DFT results

Rb2CrF5 (P4/mmm) (+4.5% biaxial strain in the (001) plane) was studied in PBEsol, where its magnetic moment equals 0.00 μB per atom. Co2 Pt1 Ti1 (No. 123) (-0.75% biaxial strain in the (001) plane) was studied in r2SCAN (remark: doubtful), where its magnetic moment equals 0.46 μB per atom. Ag1 Co1 La1 Si2 (No. 22) was studied in PBEsol, where its magnetic moment equals 0.23 μB per atom. Co1 N2 W1 (No. 186) was studied in PBEsol+SOC (remark: not the ground state), where its magnetic moment equals 0.62 μB per atom. Ti2PdAl3 (R-3m) was studied in PBEsol, where its magnetic moment equals 0.22 μB per atom. Fe4 Hf1 Ru1 (No. 216) was studied in TPSS, where its magnetic moment equals 1.70 μB per atom. Within r2SCAN+rVV10, Ag3 Co1 Pd2 Sc3 Zn3 (No. 44) is found to have a magnetic moment of 0.10 μB per atom. Within WC, K2NaCuF6 elpasolite is found to have a magnetic moment of 0.20 μB per atom. Mn1 Rh1 (No. 221) was studied in AM05, where its magnetic moment equals 2.02 μB per atom. Within r2SCAN, F6 Na1 Ru1 (No. 149) is found to have a magnetic moment of 0.38 μB per atom. FeNiSi2 (P4/mmm) was studied in r2SCAN, where its magnetic moment equals 0.36 μB per atom. S8 Si1 V4 (No. 216) was studied in PBEsol, where its magnetic moment equals 0.13 μB per atom. Co2 P2 Y1 (No. 139) (-0.8% biaxial strain in the (100) plane) was studied in HSE06, where its magnetic moment equals 0.36 μB per atom. Within PBEsol, Cd3 Fe1 Ir2 (No. 123) (remark: not the ground state) is found to have a magnetic moment of 0.49 μB per atom. Cr1 H5 K1 Rb1 (No. 47) was studied in HSE06 (remark: not the ground state), where its magnetic moment equals 0.38 μB per atom. Mn7 S3 Te4 (No. 44) was studied in HSE06 (remark: not the ground state), where its magnetic moment equals 2.50 μB per atom. Cu2 Ni1 O4 Si1 (No. 10) (-1.6% uniaxial strain along [001]) was studied in LAK, where its magnetic moment equals 0.25 μB per atom. Within HSE12s, Fe2 Mn1 Ni1 (No. 139) (+2% biaxial strain in the (001) plane, other dimensions held) is found to have a magnetic moment of 2.92 μB per atom. Co1 Ir3 (No. 123) was studied in PBEsol, where its magnetic moment equals 0.00 μB per atom. alpha′-CoFe (-1.2% biaxial strain in the (110) plane) was studied in r2SCAN, where its magnetic moment equals 2.40 μB per atom. Experimentally, unstrained CoFe (CsCl type (B2), Pm-3m) has a saturation moment per atom of 2.35 μB (atomically ordered). Ce2 Co3 Fe1 P4 (No. 21) was studied in r2SCAN (remark: doubtful), where its magnetic moment equals 0.29 μB per atom. Within r2SCAN-L, tricobalt nitride (No. 187) is found to have a magnetic moment of 0.93 μB per atom. Within rVV10, Ag2 Fe1 Pd3 (No. 123) is found to have a magnetic moment of 0.61 μB per atom. Within rMS-RPBEl, alpha-Sr2VO4 (+3% biaxial strain in the (001) plane, other dimensions held) is found to have a magnetic moment of 0.14 μB per atom. Within PBEsol, Ag1 Co1 Se2 (No. 122) is found to have a magnetic moment of 0.00 μB per atom. Within HSE06, Hf3 O8 V1 (No. 71) is found to have a magnetic moment of 0.08 μB per atom. Re1 S3 Ta1 Te1 (No. 156) was studied in LDA (VWN), where its magnetic moment equals 0.00 μB per atom. Within HSE06, NiIn (P6/mmm) (on the lattice of CuIn) is found to have a magnetic moment of 0.03 μB per atom. FeAlH6 (R-3) was studied in HSE06, where its magnetic moment equals 0.12 μB per atom. Within HSE06+D3(BJ), S4 Se4 Ta1 V3 (No. 156) is found to have a magnetic moment of 0.31 μB per atom. CoSnCl5F (P1) (at 0.5 GPa) was studied in r2SCAN, where its magnetic moment equals 0.38 μB per atom. Within r2SCAN+rVV10, Fe3 Ta2 V1 (No. 166) (remark: doubtful) is found to have a magnetic moment of 0.92 μB per atom.